ordered ferroelectric Hf0.5Zr0.5O2 in Pc, gold hopping between interstitial positions, -1 charge state | HSE (remark: In r2SCAN a form with the displaced host atom further from the guest, or the host further rearranged, lies up to 0.1 eV below the lowest compact form) | Em along [1 0 0]: 1.05 eV